Q: What does r2SCAN+rVV10 give for Bi10PdO9Br10 (P-4)?
A: The formation energy from the elements is -1.12 eV atom⁻¹.

Task: estimate the DFT (r2SCAN) result for the (170) face of HfZnGa5P7 (C222).
Answer: surface energy γ 0.95 J m-2